Relaxed structures from a DFT study of an ordered monolayer of the sulfonic acid C12H26O3S (R-SO3H → RSO3* + H*, R = dodecyl, H* on a surface anion) on bare tetragonal SrTiO3(001), SrO-ended

They can include metastable forms, forms that only their symmetry keeps from distorting, and reference structures, such as a clean host or a free molecule. Many lattices were held, and may come from another functional. Learned potentials proposed many of the starting structures, and made any amorphous part.

A slab (24 C, 52 H, 48 O, 2 S, 18 Sr and 12 Ti atoms), relaxed in rev-vdW-DF2 with the first 30 atoms held:
156
Lattice="-5.5023 11.0046 0 -5.5023 -5.5023 0 0 0 48" pbc="T T F"
O -5.509 0.001 1
O -0.007 0.001 1
O -8.251 2.752 1
O -2.748 2.752 1
O -5.509 5.503 1
O -8.251 8.255 1
Sr -5.506 -2.748 1.193
Sr -8.254 0.002 1.193
Sr -2.751 0.002 1.193
Sr -5.506 2.754 1.193
Sr -8.254 5.505 1.193
Sr -5.506 8.256 1.193
Ti -2.753 -2.749 2.918
Ti -5.504 0.002 2.918
Ti -0.002 0.002 2.918
Ti -8.255 2.753 2.918
Ti -2.753 2.753 2.918
Ti -5.504 5.505 2.918
O -4.192 -4.062 2.95
O -6.817 -1.438 2.958
O -4.065 -1.311 2.951
O -6.943 1.313 2.957
O -1.441 1.313 2.957
O -4.192 1.441 2.95
O -6.817 4.064 2.958
O -9.568 4.192 2.951
O -4.065 4.192 2.951
O -6.943 6.816 2.957
O -4.192 6.943 2.95
O -6.817 9.567 2.958
O -5.5 0 4.91
Sr -5.528 2.725 4.931
O -2.697 2.702 4.895
O -8.269 2.769 4.938
O -5.564 5.593 4.934
Sr -5.564 -2.698 4.972
Sr -2.8 0.019 4.958
O -0.035 -0.015 4.999
Sr -8.201 5.451 4.97
Sr -2.76 5.514 4.96
Sr -5.441 8.186 4.991
O -8.179 8.258 5.007
O -4.292 3.978 6.734
Ti -2.771 -2.753 6.887
O -4.267 -1.526 6.882
O -7.021 -1.221 6.872
O -3.977 1.212 6.875
O -6.719 1.537 6.907
Ti -2.776 2.747 6.906
O -7.022 4.287 6.922
O -3.983 6.751 6.936
Ti -5.498 10.995 6.865
Ti -5.512 -0.008 6.968
O -1.208 1.504 7.011
Ti -8.203 2.739 7.002
O -9.773 4.002 6.963
Ti -5.453 5.459 6.997
O -9.465 6.722 6.956
O -1.498 -1.218 7.126
O -6.778 7.044 7.152
O -2.883 2.876 8.719
Sr -8.151 5.459 8.833
Sr -5.334 8.178 8.834
Sr -5.659 -2.711 8.916
Sr -8.196 -0.079 8.885
O -5.502 0.009 8.856
Sr -2.874 0.071 8.864
Sr -5.427 2.736 8.884
O -8.223 2.764 8.912
O -5.345 5.362 8.87
O -3.138 -2.506 9.035
O -10.705 5.627 9.127
H -8.193 8.052 9.782
H -5.63 10.864 9.966
O -1.793 1.51 10.812
O -7.13 6.978 10.856
O -2.105 3.931 11.14
O -6.143 9.178 11.097
O -4.083 2.409 11.168
S -2.638 2.576 11.43
H -4.407 6.44 11.8
S -6.904 8.115 11.811
H -9.421 2.599 12.245
H -5.327 -4.48 12.535
O -2.615 -2.428 12.462
C -4.39 7.177 12.626
H -7.394 0.36 12.68
C -5.813 7.485 13.079
C -2.468 2.331 13.191
H -6.013 -2.245 13.269
H -7.159 1.995 13.337
H -2.936 1.354 13.388
H -8.593 5.47 13.45
H -6.32 6.592 13.478
C -5.693 -4.376 13.571
C -7.583 0.997 13.563
H -3.103 3.117 13.635
C -6.539 -3.105 13.718
H -5.112 -0.252 13.699
H -0.814 0.234 13.769
C -3.584 6.625 13.807
H -5.819 8.264 13.859
H -3.994 5.636 14.091
H -3.949 -3.394 14.374
C -4.516 -4.328 14.545
H -4.932 1.299 14.527
H -6.445 4.442 14.486
C -9.048 5.501 14.46
C -5.359 0.285 14.636
H -9.596 4.545 14.583
H -2.965 -1.128 14.746
H -3.746 7.283 14.684
H -6.618 -2.876 14.797
C -6.875 0.399 14.78
H -7.299 -0.604 14.984
H -7.451 6.587 15.426
H -4.327 3.482 15.547
C -6.907 4.494 15.493
C -7.955 5.605 15.525
H -4.914 -4.269 15.579
H -2.711 0.389 15.627
H -7.401 3.515 15.648
C -3.195 -0.605 15.694
H -7.108 1.008 15.677
C -4.708 -0.428 15.821
H -6.325 8.988 15.797
H -5.173 -1.425 15.943
H -5.316 5.665 16.372
C -5.814 4.691 16.545
H -8.431 5.622 16.525
H -2.22 2.531 16.574
C -4.763 3.583 16.561
H -0.591 -0.546 16.75
H -4.937 0.127 16.753
H -5.254 2.614 16.776
H -4.186 7.979 16.824
C -6.574 9.46 16.767
H -3.061 -2.38 16.92
C -2.588 -1.38 16.865
H -3.125 4.772 17.327
H -6.283 4.764 17.546
C -2.608 2.687 17.597
C -3.636 3.819 17.568
H -2.839 -0.87 17.816
H -9.449 3.931 17.819
C -4.458 8.457 17.781
H -3.115 1.744 17.874
H -6.457 7.629 17.904
C -5.974 8.623 17.898
H -6.405 -1.635 18.27
H -6.217 -3.384 18.532
C -6.943 -2.556 18.548
H -4.068 3.949 18.579
H -4.052 7.831 18.591
H -6.223 9.092 18.868
H -1.793 3.064 19.586

A slab (24 C, 52 H, 48 O, 2 S, 18 Sr and 12 Ti atoms), relaxed in rev-vdW-DF2 with the first 30 atoms held:
156
Lattice="-5.5023 11.0046 0 -5.5023 -5.5023 0 0 0 48" pbc="T T F"
O -5.509 0.001 1
O -0.007 0.001 1
O -8.251 2.752 1
O -2.748 2.752 1
O -5.509 5.503 1
O -8.251 8.255 1
Sr -5.506 -2.748 1.193
Sr -8.254 0.002 1.193
Sr -2.751 0.002 1.193
Sr -5.506 2.754 1.193
Sr -8.254 5.505 1.193
Sr -5.506 8.256 1.193
Ti -2.753 -2.749 2.918
Ti -5.504 0.002 2.918
Ti -0.002 0.002 2.918
Ti -8.255 2.753 2.918
Ti -2.753 2.753 2.918
Ti -5.504 5.505 2.918
O -4.192 -4.062 2.95
O -6.817 -1.438 2.958
O -4.065 -1.311 2.951
O -6.943 1.313 2.957
O -1.441 1.313 2.957
O -4.192 1.441 2.95
O -6.817 4.064 2.958
O -9.568 4.192 2.951
O -4.065 4.192 2.951
O -6.943 6.816 2.957
O -4.192 6.943 2.95
O -6.817 9.567 2.958
O -5.501 0.001 4.909
Sr -5.529 2.726 4.931
O -2.697 2.702 4.895
O -8.268 2.769 4.938
O -5.564 5.593 4.935
Sr -5.565 -2.698 4.972
Sr -2.8 0.019 4.958
O -0.037 -0.015 4.999
Sr -8.201 5.451 4.97
Sr -2.759 5.514 4.96
Sr -5.441 8.186 4.99
O -8.178 8.259 5.006
O -4.29 3.98 6.733
Ti -2.772 -2.753 6.886
O -4.265 -1.524 6.879
O -7.019 -1.222 6.873
O -3.978 1.214 6.876
O -6.72 1.536 6.908
Ti -2.777 2.748 6.906
O -7.021 4.285 6.922
O -3.984 6.753 6.937
Ti -5.498 10.996 6.864
Ti -5.513 -0.008 6.967
O -1.209 1.503 7.013
Ti -8.204 2.739 7.003
O -9.771 4.003 6.963
Ti -5.453 5.46 6.998
O -9.465 6.722 6.952
O -1.496 -1.219 7.128
O -6.779 7.043 7.154
O -2.884 2.877 8.72
Sr -8.152 5.458 8.83
Sr -5.336 8.184 8.833
Sr -5.662 -2.708 8.917
Sr -8.198 -0.077 8.89
O -5.501 0.008 8.857
Sr -2.874 0.069 8.865
Sr -5.426 2.737 8.884
O -8.225 2.764 8.913
O -5.343 5.361 8.87
O -3.144 -2.506 9.029
O -10.702 5.627 9.125
H -8.198 8.047 9.772
H -5.633 10.872 9.964
O -1.792 1.505 10.811
O -7.139 6.976 10.848
O -2.104 3.925 11.144
O -6.18 9.189 11.085
O -4.082 2.403 11.173
S -2.637 2.57 11.433
H -4.442 6.441 11.795
S -6.93 8.119 11.8
H -9.439 2.598 12.227
O -2.65 -2.437 12.444
H -5.321 -4.494 12.541
C -4.415 7.183 12.616
H -7.422 0.363 12.668
C -5.835 7.504 13.071
C -2.464 2.318 13.193
H -6.009 -2.259 13.272
H -7.182 1.996 13.328
H -2.932 1.34 13.386
H -8.585 5.465 13.458
H -6.343 6.619 13.485
C -5.688 -4.389 13.576
C -7.609 0.999 13.552
H -3.1 3.101 13.641
C -6.536 -3.119 13.721
H -5.14 -0.26 13.683
H -0.81 0.221 13.774
C -3.609 6.631 13.797
H -5.833 8.295 13.841
H -4.021 5.643 14.082
H -3.95 -3.404 14.385
H -4.955 1.29 14.509
H -6.436 4.441 14.489
C -9.042 5.492 14.468
C -4.513 -4.339 14.553
C -5.384 0.278 14.62
H -9.586 4.534 14.588
H -2.995 -1.149 14.728
H -3.769 7.29 14.674
H -6.615 -2.888 14.8
C -6.9 0.395 14.767
H -7.326 -0.607 14.967
H -7.448 6.579 15.439
H -4.325 3.464 15.544
C -6.9 4.486 15.496
C -7.949 5.596 15.534
H -4.914 -4.283 15.586
H -2.732 0.371 15.6
H -7.394 3.506 15.642
C -3.22 -0.619 15.674
H -7.132 1.002 15.666
C -4.732 -0.436 15.805
H -6.343 8.976 15.788
H -5.202 -1.43 15.932
H -5.304 5.644 16.386
H -8.425 5.607 16.534
H -2.235 2.475 16.565
C -4.764 3.556 16.558
C -5.808 4.672 16.551
H -0.617 -0.549 16.729
H -4.954 0.124 16.736
C -2.611 -1.389 16.848
H -5.263 2.589 16.759
H -4.192 8.005 16.831
C -6.596 9.455 16.753
H -3.082 -2.389 16.908
H -3.115 4.718 17.344
C -2.624 2.623 17.589
C -3.638 3.768 17.571
H -6.277 4.739 17.552
H -2.862 -0.874 17.796
H -9.48 3.958 17.829
C -4.478 8.479 17.786
H -3.143 1.683 17.853
H -6.469 7.631 17.901
C -5.995 8.63 17.892
H -6.405 -1.732 18.278
H -6.246 -3.487 18.526
C -1.457 2.856 18.546
H -4.072 3.889 18.583
H -4.07 7.857 18.599
H -6.255 9.101 18.858
H -1.811 2.971 19.584

A slab (24 C, 52 H, 48 O, 2 S, 18 Sr and 12 Ti atoms), relaxed in rev-vdW-DF2 with the first 30 atoms held:
156
Lattice="-5.5023 11.0046 0 -5.5023 -5.5023 0 0 0 48" pbc="T T F"
O -5.509 0.001 1
O -0.007 0.001 1
O -8.251 2.752 1
O -2.748 2.752 1
O -5.509 5.503 1
O -8.251 8.255 1
Sr -5.506 -2.748 1.193
Sr -8.254 0.002 1.193
Sr -2.751 0.002 1.193
Sr -5.506 2.754 1.193
Sr -8.254 5.505 1.193
Sr -5.506 8.256 1.193
Ti -2.753 -2.749 2.918
Ti -5.504 0.002 2.918
Ti -0.002 0.002 2.918
Ti -8.255 2.753 2.918
Ti -2.753 2.753 2.918
Ti -5.504 5.505 2.918
O -4.192 -4.062 2.95
O -6.817 -1.438 2.958
O -4.065 -1.311 2.951
O -6.943 1.313 2.957
O -1.441 1.313 2.957
O -4.192 1.441 2.95
O -6.817 4.064 2.958
O -9.568 4.192 2.951
O -4.065 4.192 2.951
O -6.943 6.816 2.957
O -4.192 6.943 2.95
O -6.817 9.567 2.958
O -2.771 -2.752 4.932
O -5.527 -0.011 4.933
O -8.244 2.764 4.914
O -5.523 5.492 4.897
Sr -5.455 -2.695 4.971
Sr -2.814 -0.058 4.962
Sr -8.222 0.044 4.961
O -0.048 0.095 5.004
Sr -5.571 2.742 4.954
O -2.635 2.698 4.996
Sr -8.221 5.512 4.973
Sr -5.497 8.212 4.954
O -4.261 3.938 6.845
O -3.971 6.726 6.832
O -4.261 -1.499 6.899
O -1.513 -1.203 6.942
O -3.954 1.23 6.906
O -6.732 1.53 6.922
Ti -2.755 2.76 6.861
O -9.812 3.984 6.881
O -7.044 4.272 6.932
Ti -10.99 5.513 6.875
Ti -5.493 5.495 6.904
O -6.739 7.029 6.893
O -7.031 -1.257 7.035
Ti -5.515 0.051 7.022
Ti -8.295 2.763 6.98
O -9.498 6.721 7.006
Ti -8.228 8.268 6.996
O -1.229 1.509 7.262
O -5.429 5.508 8.732
Sr -5.35 -2.596 8.849
Sr -2.788 0.009 8.804
O -2.764 -2.71 8.88
O -5.444 0.023 8.9
O -8.316 2.71 8.862
Sr -5.624 2.855 8.875
Sr -8.135 5.502 8.91
Sr -2.859 5.544 8.88
Sr -5.512 8.159 8.88
O -3.115 2.838 9.057
O -10.796 5.171 9.08
H -5.398 -5.347 9.926
H -2.623 2.847 9.906
O -6.391 4.386 11.029
O -6.127 6.838 11.08
O -6.847 -2.433 11.211
O -2.027 0.709 11.174
O -4.116 5.376 11.214
O -5.156 -4.17 11.303
S -5.557 5.532 11.493
S -1.042 1.693 11.67
H -6.418 2.807 12.926
H -2.099 -1.046 13.014
C -5.685 5.554 13.282
C -1.155 1.69 13.45
H -4.253 3.957 13.52
H -6.743 5.771 13.497
H -10.889 5.458 13.65
H -5.083 6.429 13.578
H -2.184 2.015 13.674
H -5.961 -3.019 13.769
H -7.02 0.423 13.91
C -6.223 3.131 13.962
C -5.209 4.278 13.973
H -8.255 7.548 14.003
C -1.911 -0.724 14.052
C -0.816 0.347 14.095
H -2.861 -0.292 14.425
H -4.822 1.538 14.393
H -7.19 3.503 14.352
H -6.081 8.647 14.528
C -5.764 1.948 14.81
C -6.799 0.828 14.916
C -7.023 9.081 14.917
H -4.978 4.535 15.024
C -8.079 7.979 15.008
H -2.231 3.731 15.075
H -8.786 5.284 15.05
H -0.58 0.558 15.153
H -3.544 -2.588 15.327
H -7.752 1.251 15.291
H -5.432 -0.767 15.432
H -6.667 6.503 15.725
C -6.351 -0.302 15.842
H -5.514 2.305 15.83
H -6.79 9.436 15.94
H -9.315 3.022 16.031
C -7.672 6.881 15.994
C -7.413 -1.377 16.056
H -2.79 1.488 16.134
C -8.648 5.71 16.064
H -9.644 6.084 16.372
H -6.024 -2.971 16.52
H -2.814 4.586 16.498
H -7.215 4.225 16.726
H -6.059 0.123 16.823
C -6.947 -2.528 16.947
C -8.216 4.598 17.021
H -4.395 6.246 16.98
H -7.563 7.324 17.001
H -3.293 -0.791 17.115
C -2.497 1.881 17.126
C -9.205 3.433 17.054
H -4.704 9.319 17.331
H -1.09 0.307 17.607
H -3.417 2.326 17.555
H -7.817 1.92 17.747
H -6.654 -2.13 17.939
C -2.036 0.722 18.009
C -8.821 2.306 18.012
H -8.098 5.014 18.041
C -4.324 6.655 18.006
C -3.066 -0.401 18.125
H -5.33 7.05 18.24
H -4.017 0.016 18.507
H -7.158 9.031 18.669
H -2.975 5.121 18.779
H -4.7 4.709 18.931
C -2.606 -1.544 19.028
H -1.791 1.104 19.02
H -8.732 2.71 19.039
C -3.974 5.537 18.987
H -3.348 -2.358 19.065
H -3.968 5.909 20.024
H -2.439 -1.192 20.059

A slab (24 C, 52 H, 48 O, 2 S, 18 Sr and 12 Ti atoms), relaxed in rev-vdW-DF2 with the first 30 atoms held:
156
Lattice="-5.5023 11.0046 0 -5.5023 -5.5023 0 0 0 48" pbc="T T F"
O -5.509 0.001 1
O -0.007 0.001 1
O -8.251 2.752 1
O -2.748 2.752 1
O -5.509 5.503 1
O -8.251 8.255 1
Sr -5.506 -2.748 1.193
Sr -8.254 0.002 1.193
Sr -2.751 0.002 1.193
Sr -5.506 2.754 1.193
Sr -8.254 5.505 1.193
Sr -5.506 8.256 1.193
Ti -2.753 -2.749 2.918
Ti -5.504 0.002 2.918
Ti -0.002 0.002 2.918
Ti -8.255 2.753 2.918
Ti -2.753 2.753 2.918
Ti -5.504 5.505 2.918
O -4.192 -4.062 2.95
O -6.817 -1.438 2.958
O -4.065 -1.311 2.951
O -6.943 1.313 2.957
O -1.441 1.313 2.957
O -4.192 1.441 2.95
O -6.817 4.064 2.958
O -9.568 4.192 2.951
O -4.065 4.192 2.951
O -6.943 6.816 2.957
O -4.192 6.943 2.95
O -6.817 9.567 2.958
O -2.757 -2.732 4.938
O -5.531 -0.017 4.934
O -8.25 2.777 4.916
O -5.524 5.49 4.897
Sr -5.455 -2.696 4.974
Sr -2.82 -0.061 4.97
Sr -8.226 0.043 4.959
O -0.058 0.069 5.003
Sr -5.571 2.739 4.96
O -2.642 2.703 4.99
Sr -8.214 5.507 4.974
Sr -5.486 8.213 4.954
O -3.976 6.739 6.823
O -4.249 -1.483 6.91
O -3.98 1.249 6.9
O -6.745 1.526 6.917
Ti -2.767 2.748 6.853
O -9.81 3.998 6.91
O -4.252 3.95 6.856
O -7.036 4.271 6.939
Ti -10.993 5.508 6.868
Ti -5.485 5.504 6.905
O -6.737 7.033 6.893
O -7.029 -1.265 7.033
O -1.496 -1.205 7.004
Ti -5.542 0.03 7.025
Ti -8.288 2.767 6.987
O -9.507 6.738 6.969
Ti -8.225 8.254 6.998
O -1.249 1.495 7.23
O -5.421 5.525 8.728
Sr -5.343 -2.697 8.828
Sr -2.868 -0.004 8.777
O -2.771 -2.743 8.884
O -5.465 0.037 8.902
O -8.32 2.704 8.864
Sr -5.62 2.854 8.864
Sr -8.099 5.516 8.942
Sr -2.859 5.547 8.883
Sr -5.502 8.193 8.892
O -3.096 2.811 9.076
O -10.664 5.356 9.15
H -2.485 2.797 9.846
H -0.231 0.021 9.933
O -1.752 0.373 11.014
O -6.339 4.309 11.017
O -6.585 -2.785 11.087
O -6.158 6.767 11.054
O -4.097 5.369 11.189
S -5.544 5.484 11.482
S -1.465 1.531 11.918
H -3.622 2.497 11.91
H -4.086 0.079 12.346
C -3.041 1.948 12.67
H -8.386 4.555 12.745
O -6.016 -4.276 12.964
C -3.802 0.73 13.191
H -6.411 -0.407 13.34
C -5.626 5.477 13.269
H -5.605 1.923 13.374
H -7.369 6.733 13.423
H -2.787 2.653 13.479
H -5.261 4.48 13.567
H -4.875 6.226 13.57
H -5.286 9.459 13.632
H -3.145 0.126 13.843
C -8.059 4.705 13.79
C -6.989 5.798 13.87
C -5.054 1.161 13.962
H -7.629 3.737 14.117
C -6.007 0.007 14.284
H -9.639 6.061 14.351
H -3.129 4.536 14.514
H -2.121 -2.115 14.636
H -7.67 1.315 14.74
C -9.252 5.078 14.67
C -4.905 9.582 14.664
H -5.447 -0.818 14.764
H -4.746 1.659 14.901
H -6.811 6.025 14.936
H -4.543 8.584 14.989
H -0.906 0.014 15.219
C -7.155 0.445 15.196
C -2.681 4.852 15.474
C -6.047 10.037 15.576
H -4.378 -2.737 15.687
H -5.294 3.921 15.697
H -8.897 5.207 15.712
C -7.212 9.055 15.651
H -2.172 3.959 15.885
H -4.272 6.209 16.029
H -6.835 8.069 15.989
H -3.252 -0.543 16.245
H -6.738 0.81 16.155
C -3.791 5.294 16.429
C -2.835 -1.511 16.589
H -5.651 10.205 16.597
C -3.956 -2.547 16.693
H -7.504 3.436 16.671
C -4.865 4.231 16.668
H -1.094 2.09 16.755
H -3.522 -3.512 17.02
H -4.399 3.322 17.095
H -6.408 5.655 17.191
H -5.535 -1.202 17.326
H -3.345 5.594 17.397
H -2.417 -1.319 17.597
C -6.002 4.699 17.578
H -4.326 8.398 17.599
C -5.081 -2.159 17.652
C -7.14 3.682 17.687
C -6.17 -3.228 17.759
H -5.708 -4.185 18.064
H -6.749 2.734 18.106
H -8.701 5.113 18.114
H -2.261 3.593 18.459
C -8.319 4.163 18.535
C -9.454 3.141 18.607
H -5.604 4.925 18.586
H -4.657 -1.967 18.657
C -1.781 2.641 18.739
H -2.565 1.867 18.77
H -9.111 2.2 19.069
H -4.802 9.018 19.197
H -7.964 4.403 19.555
H -1.385 2.759 19.761
